Calculated properties

## (100) Mo6Ti surface in C2/m, 8.9 Å film
r²SCAN results
calculated band gap: 0.00 eV

## (100) NiPdGe2 surface in Pmn2_1, 3.5 Å film
PBE results
remark: doubtful: it includes the strain energy of another functional's geometry
surface formation energy: 0.97 J m-2

## InY2N3 in Pmmm
MACE-MPA-0 (machine-learned potential) results
Debye temperature Θ_D from the average sound velocity: 526.5 K

## rhombohedral In2ZnS4
rev-vdW-DF2 results
formation energy per atom: -0.67 eV per atom

## CdCl2 in P-4m2, two-dimensional structure, 3 layers
r2SCAN+D3(BJ) results
ionization energy: 8.20 eV

## (001) AlN surface in Fm-3m, 6.1 Å film
r²SCAN results
remark: doubtful: it includes the strain energy of another functional's geometry
surface formation energy: 1.60 J m-2

## CdInAlO4 in R3m, (11-20) surface, 5.0 Å film
PBE results
surface formation energy: 0.90 J m-2

## ordered Mg7Si0.5Ge0.5N6 in I222
BLYP results
remark: doubtful: it includes the strain energy of another functional's geometry
formation energy per atom: -0.96 eV per atom

## CuPt-ordered InP0.5As0.5 in R3m, neutral P self-interstitial (P(i)), 28-atom cell, from the pure elements
PBEsol results
E_f: 2.47 eV

## (001) Al2NiCo surface in P2_1, 9.1 Å film
PBE results
E_vac − E_F: 4.45 eV

## erlichmanite (OsS2), Cl substitutional on S (Cl(S)), 1 in 32
PW91 results
remark: doubtful: it includes the strain energy of another functional's geometry
substitution energy: 1.21 eV

## NbTa2HfC4 in C2/m, neutral Hf vacancy (V(Hf)), 32-atom cell
PBEsol results
density of electronic states g(E) within roughly 0.4 eV on either side of the Fermi level: 0.264 states/eV per atom

## ReMoNbS6 in Cm, two-dimensional structure, 1 layer
r2SCAN+D3(BJ) results
E_vac − E_CBM: 4.61 eV

## HfNbCN in R3m, Ta substituting for Nb, 1 in 7
PBEsol results
a: 3.162 Å
c: 15.59 Å
mean distance between the dopant and its 6 nearest neighbours: 2.212 Å
lattice volume change on a per-atom basis: -0.011 %

## (100) ordered LiBiSe1.5S0.5 surface in Imm2, 8.4 Å film
PBE0@PBE results
E_vac − E_CBM: 3.66 eV

## Ga2PAs in C2/m, (100) surface, 13.1 Å film
MACE-MPA-0 (machine-learned potential) results
surface formation energy: 0.71 J m-2

## (001) orthorhombic CuS surface in Cmcm, 21.9 Å film
PBE results
density of electronic states g(E) within roughly 0.2 eV on either side of the Fermi level: 0.254 states/eV per atom

## SbNbS4 in P-6m2
PBE+D3(BJ) results
bulk modulus K: 46 GPa

## Sn3SSe2 in P-3m1, neutral Sn vacancy (V(Sn)) (next to 6 Se), 24-atom cell
LDA results
calculated HOMO-LUMO energy gap ΔE_HL: 0.000 eV

## TiSiO4 in Cmmm, (100) surface, 12.6 Å film
HSE06 results
ionization energy: 8.71 eV

## BiSb3SeTe5 in Cm, Ge substitutional on Sb (Ge(Sb)) (site 3 of 3), 1 in 9
r2SCAN+D3(BJ) results
a: 7.311 Å
unit cell dimension b: 4.234 Å
c: 20.71 Å
mean distance between the dopant and its 6 nearest neighbours: 2.987 Å
lattice volume change on a per-atom basis: -1.492 %

## AlZnScO4 in R3m
PBEsol results
elastic constant C13: 91.04 GPa
elastic constant C33: 274.6 GPa
elastic constant C44: 52.20 GPa

## ordered Ge0.5Si0.5O2 in C222_1
WC results
calculated band gap: 4.20 eV

## WTaSe4 in C2/m, two-dimensional structure, 2 layers
PBE+D3(BJ) results
density of electronic states g(E) within roughly 0.2 eV on either side of the Fermi level: 0.550 states/eV per atom

## ordered Al0.5InGa0.5O3 in R3
PBE results
ΔE_mix vs. R3 In3GaO6 and R3 Al3GaO6: 50.61 meV atom⁻¹

## (100) BiLaOSe2 surface in P4/nmm, 4.1 Å film
PBEsol results
mean NN distance: 2.486 Å
geometric slab thickness excluding atomic radii: 4.824 Å
shortest interatomic distance: 2.267 Å

## (110) D03 CoFe3 surface, 6.0 Å film
PBE results
remark: doubtful
density of electronic states g(E) within roughly 0.2 eV on either side of the Fermi level: 0.877 states/eV per atom
electron spin polarization in an energy window around E_F: -51.20 %

## Sr2H3I in P-3m1, S substitutional on I (S(I)), 1 in 4
RPBE results
remark: doubtful: it includes the strain energy of another functional's geometry
substitution energy: 1.03 eV

## BiTe in P-3m1, neutral Bi vacancy (site 1 of 3), 36-atom cell, Te-rich
PBE+D3(BJ) results
remark: doubtful
E_f: 1.58 eV

## (10-10) HfSi surface in P6_3/mmc, 12.8 Å film
PW91 results
surface formation energy: 1.39 J m-2

## (110) zircon-type ZrSiO4 surface, 9.3 Å film
MACE-MPA-0 (machine-learned potential) results
surface formation energy: 1.11 J m-2

## (100) NiCoRu surface in P2_1/m, 8.7 Å film
PBEsol results
surface formation energy: 3.08 J m-2